DFT (r2SCAN) gives Mg5In4 (space group I4/mmm) a computed energy band gap of 0.00 eV.
DFT (r2SCAN) predicts that MgCu2Ag (space group Pmmn, #59) has a computed energy band gap of 0.00 eV.
hybrid DFT (HSE06) predicts that C12H9BrO (space group Cc, #9) has a computed energy band gap of 4.36 eV.
DFT (r2SCAN) gives Nb3CP (space group Cmcm, #63) a computed energy band gap of 0.00 eV.
r²SCAN+U gives PbMn7O12 (space group Im-3) a computed energy band gap of 0.00 eV.
DFT (r2SCAN) gives KEu2CuS6 (space group Fddd, #70) a computed energy band gap of 0.00 eV.
hybrid DFT (HSE06) predicts that Ho2Zn(SO4)2(TeO3)2 (space group P-1, #2) (remark: 4f levels left out) has a computed energy band gap of 5.83 eV.
hybrid DFT (HSE06) predicts that C9H11Br2NO5 (space group P-1) has a computed energy band gap of 4.25 eV.
hybrid DFT (HSE06) predicts that C12H20O2 (space group P2_1, #4) has a computed energy band gap of 5.78 eV.
DFT (r2SCAN) predicts that Hf4MnGa3 (space group Pmm2, #25) has a computed energy band gap of 0.00 eV.
hybrid DFT (HSE06) gives Eu2Ir2GeC (space group Immm, #71) a computed energy band gap of 0.00 eV.
DFT (r2SCAN) gives Sc4BiSbN (space group Cmcm, #63) a computed energy band gap of 0.00 eV.
r²SCAN+rVV10 predicts that TlBi2Br7 (space group P-1, #2) has a computed energy band gap of 2.97 eV.
DFT (r2SCAN) gives BaNi4Sb2 (space group R-3m, #166) a computed energy band gap of 0.00 eV.
hybrid DFT (HSE06) predicts that IrBrCl2 (space group Cm, #8) has a computed energy band gap of 3.06 eV.
hybrid DFT (HSE06) predicts that Cs2LiBi (space group Cmcm, #63) has a computed energy band gap of 1.11 eV.